Computed values

[r2SCAN+rVV10//rev-vdW-DF2] Si2H6 adsorbed on Ir(111) precovered with 7.8 Si per nm², 1.03 nm² cell (remark: the same calculation in rev-vdW-DF2 missed its lab check on clean surfaces): adsorption energy E_ads (negative = bound) = -0.36 eV